[r2SCAN+U] triclinic K₄CoMo₄O₁₅ [P1̄]: C45 = 1.3 GPa, C46 = -1.6 GPa, C56 = -0.1 GPa
[r2SCAN] Ru5GeSi4 [P4/mmm]: C11 = 522 GPa, C12 = 140 GPa, C13 = 160 GPa, C33 = 479 GPa, C44 = 79.1 GPa, C66 = 80.2 GPa
[r2SCAN] TiBi2 [Fddd]: C11 = 124 GPa, C12 = 55.2 GPa, C13 = 45.6 GPa, C22 = 117 GPa, C23 = 57.4 GPa, C33 = 152 GPa
[r2SCAN+rVV10] Ba2BiAlTe5 [Cmc21]: C44 = 11.2 GPa, C55 = 31.6 GPa, C66 = 19.5 GPa
[r2SCAN] monoclinic La₂P₃N₇ [C2/c]: C46 = -10.7 GPa
[r2SCAN] monoclinic Na₂OsO₅ [Cc]: C11 = 67.3 GPa, C12 = 26.7 GPa, C13 = 25.7 GPa, C22 = 68.0 GPa, C23 = 16.9 GPa, C33 = 36.9 GPa
[r2SCAN] tetragonal Ca₃Rh₂Cu [P4/mmm]: C11 = 96.5 GPa, C12 = 37.5 GPa, C13 = 49.3 GPa, C33 = 82.9 GPa, C44 = 33.4 GPa, C66 = 27.3 GPa
[r2SCAN+rVV10] Sc5GeTe5 [C2/m]: C46 = 0.3 GPa